First-principles data

ordered Ge1.5Si1.5N4 (space group P3, No. 143) | MACE-MPA-0 (machine-learned potential) | bulk modulus B 186 GPa
MnFeRh4Al2 (space group P4/mmm), Co substituting for Mn, 1 in 4 | PBEsol | density of electronic states g(E) within roughly 0.4 eV on either side of the Fermi level 0.611 states/eV per atom | spin polarization around the Fermi energy -38.46 % | total magnetization of the cell 33.94 μB | maximum spin magnetic moment on a single atom 3.635 μB
TiPt2Se3Te3 (space group P3m1, No. 156), chlorine atom occupying a tellurium lattice site (site 3 of 3), 1 in 12 | r²SCAN+rVV10 (remark: doubtful: the cells may be in different spin or electronic states, so their differences needn't come from the stated change) | density of electronic states g(E) within roughly 0.4 eV on either side of the Fermi level 0.364 states/eV per atom | spin polarization around the Fermi energy 31.26 % | total magnetization of the cell 1.418 μB | maximum spin magnetic moment on a single atom 0.544 μB
Ca2Pt3Cu (space group R-3m), Co substituting for Cu, 1 in 4 | optB86b-vdW | density of electronic states g(E) within roughly 0.4 eV on either side of the Fermi level 0.575 states/eV per atom | spin polarization around the Fermi energy -12.87 % | total magnetization of the cell 2.174 μB | maximum spin magnetic moment on a single atom 1.542 μB
ordered EuMg2Si0.5Ge1.5 (space group Amm2, No. 38) | r²SCAN | density of electronic states g(E) within roughly 0.4 eV on either side of the Fermi level 0.850 states/eV per atom | spin polarization around the Fermi energy 74.59 % | maximum spin magnetic moment on a single atom 6.529 μB | ΔE_mix vs. I4/mmm EuMg2Ge2 and I4/mmm EuMg2Si2 1.302 meV per atom
Y3CuSiSe7 (space group P6_3, No. 173), neutral lithium at an interstitial site, 24-atom cell | r²SCAN | maximum change in position of a host atom 0.258 angstrom
ordered NbW0.5Mo0.5Si4 (space group Cmm2, No. 35), neutral vacant silicon site (next to 4 Nb, 5 Si and 1 W), 36-atom cell, from the pure elements | MACE-MPA-0 (machine-learned potential) | ΔEf 2.19 eV
Sr2SbBr, (001) thin film, about 10 Å thick ({100} on the underlying cubic axes) | HSE06 | calculated minimum direct band gap 1.625 eV
Ru3OsTe4Se4 (space group C2/m) | vdW-DF-cx (remark: doubtful: it includes the strain energy of another functional's geometry) | ΔHf -0.14 eV atom⁻¹
SnPbSe2 (space group Pmc2_1, No. 26) | r²SCAN+rVV10 (remark: doubtful: it includes the strain energy of another functional's geometry) | ΔE_mix vs. Pnma SnSe and Pnma PbSe 9.805 meV per atom
YWO4 (space group Cmmm), (010) surface, 13.8 Å film | TASK | density of electronic states g(E) within roughly 0.2 eV on either side of the Fermi level 0.437 states/eV per atom
α-NiS(10-10) surface (space group P6_3/mmc, No. 194), 11.8 Å film | PBEsol | surface energy per unit area 0.64 J m-2
W5Mo4 (space group I4/mmm) | r²SCAN | density of electronic states g(E) within roughly 0.2 eV on either side of the Fermi level 0.474 states/eV per atom
Ti2V2N (space group P4/mmm) | r²SCAN | ΘD (elastic) 572.8 K
K3GeSe3 (space group C2/m), Ga substituting for Ge, 1 in 4 | HSE06 | maximum spin magnetic moment on a single atom 0.148 μB
Y3PdAl5(10-10) surface (space group P-62m, No. 189), 18.1 Å film | HSE06 | work function 3.43 eV